Calculated properties

compound & system & functional & result \\
\hline
aqueous [Cu(NH3)4]⁺ & tetrahedral, singlet & ωB97M-V/SMD//B3LYP-D4 with no outer waters & WBI of the Cu–N bond to ammonia 0.14 \\
neutral complex [Cu(NH$_{3}$)(OH)] in water & linear coordination, spin singlet & ωB97M-V/SMD//B3LYP-D4 with no outer waters & WBI of the Cu–N bond to ammonia 0.27; bond order between copper and coordinated OH⁻ from Wiberg analysis 0.30 \\